Q: What does r2SCAN+U+rVV10 give for In2Ti5O11 [P2_1/m]?
A: The density is 3.65 g/cm³ and the energy above competing phases is 120 meV/atom.

Q: What does DFT-r2SCAN give for Hf3Zr7TlC9Sb [P3m1]?
A: The volume is 15 Å³ per atom.